DFT results

ZrGe$_{2}$N$_{4}$ (R3m), substitutional tin impurity at the germanium site (3-fold site), 1 out of 8 | DD-RSH-CAM | calculated largest gap near E$_{F}$ 2.041 eV | calculated energy gap between occupied and unoccupied states 2.041 eV